- orthorhombic LaHf2N3 [No. 71]: DFT (PBEsol) D_calc 10.66 g/cm3, ΔE vs. competing phases 66 meV/atom, Fermi-level density of states 0.27 per eV per atom
- Y3O [R-3c]: DFT (r2SCAN) E_form -1.52 eV per atom